Computed values

harmonic transition-state theory on rev-vdW-DF2 predicts that the reaction Ir(EtCp)(chd)* → Ir(cyclo[C(CHCH3)CHCHCHCH])(chd)* + H* on Ir(211) precovered with 1.6 (EtCp) per nm² (1.82 nm² cell, chd: 1,3-cyclohexadiene) (remark: this method missed its lab check on clean surfaces' barriers; may be too fast, as any rise to the separated fragments isn't counted) has a log₁₀ of the reaction probability per gas-surface collision at 300 °C, without blocking by the layer of 0.0.